compound; symmetry; system; theory; density of states N(E) averaged over approximately E_F ± 0.2 eV [states/eV per atom]
V5Cr4Ni(110) slab; No. 123; 8.2 Å slab; HSE06 hybrid DFT; 0.649